crystal, symmetry, method, result
ScCaO2, "R-3m, #166", r²SCAN, ρ_calc 4.01 g/cm³; signed distance to the hull of all other phases (positive above) 90 meV/atom; cohesion energy 6.09 eV atom⁻¹; density of states at the Fermi level 0.32 per eV per atom
MgGd2SiO6, "P21/c, #14", r²SCAN, ρ_calc 7.30 g/cm³; signed distance to the hull of all other phases (positive above) 53 meV/atom; cohesion energy 6.54 eV atom⁻¹